DFT results

[r2SCAN+rVV10] Cu9Se8 (R3m) (remark: with most of the surface rearranged): crystal elongation from the Wulff construction = 1.03, Wulff shape flatness = 1.39, percentage area of the main crystallographic form in the equilibrium habit = 37 %, weighted surface energy of the Wulff shape = 0.43 J/m^2, E_f of a 5 nm nanoparticle = -0.090 eV atom⁻¹